substrate-free ZrO2 film 6 cation layers thick, cut parallel to the (010) plane of the monoclinic P21/c crystal, adsorbate density 2 HF/27 Å² on each face; r2SCAN+rVV10 (remark: not checked against measurements); interlayer spacing between cation layers 1 and 2 (numbered from the surface, averaged over both faces): 2.618 angstrom; interlayer spacing between cation layers 2 and 3 (numbered from the surface, averaged over both faces): 2.620 angstrom; interlayer spacing between cation layers 3 and 4 (numbered from the surface, averaged over both faces): 2.616 angstrom
substrate-free HfO2 film 8 cation layers thick, cut parallel to the (100) plane of the monoclinic P21/c crystal, unpassivated; r2SCAN+rVV10 (remark: not checked against measurements); interlayer spacing between cation layers 1 and 2 (numbered from the surface, averaged over both faces): 2.190 angstrom; interlayer spacing between cation layers 2 and 3 (numbered from the surface, averaged over both faces): 2.786 angstrom; interlayer spacing between cation layers 3 and 4 (numbered from the surface, averaged over both faces): 2.236 angstrom; interlayer spacing between cation layers 4 and 5 (numbered from the surface, averaged over both faces): 2.783 angstrom
a free-standing (001) film of 12 cation layers cut from tetragonal (P42/nmc) Hf0.5Zr0.5O2, indexed on a 3.6 × 3.6 × 5.2 Å cell, Hf and Zr in alternate planes, bare; r2SCAN+rVV10 (remark: not checked against measurements); interlayer spacing between cation layers 1 and 2 (numbered from the surface, averaged over both faces): 2.634 angstrom; interlayer spacing between cation layers 2 and 3 (numbered from the surface, averaged over both faces): 2.609 angstrom; interlayer spacing between cation layers 3 and 4 (numbered from the surface, averaged over both faces): 2.596 angstrom; interlayer spacing between cation layers 4 and 5 (numbered from the surface, averaged over both faces): 2.591 angstrom; interlayer spacing between cation layers 5 and 6 (numbered from the surface, averaged over both faces): 2.590 angstrom; interlayer spacing between cation layers 6 and 7 (numbered from the surface, averaged over both faces): 2.590 angstrom
6-cation-layer brookite TiO2(001) slab in vacuum, Miller indices referred to a 9.2 × 5.4 × 5.1 Å cell, clean surface; r2SCAN+rVV10 (remark: not checked against measurements); interlayer spacing between cation layers 1 and 2 (numbered from the surface, averaged over both faces): 2.794 angstrom; interlayer spacing between cation layers 2 and 3 (numbered from the surface, averaged over both faces): 2.548 angstrom; interlayer spacing between cation layers 3 and 4 (numbered from the surface, averaged over both faces): 2.556 angstrom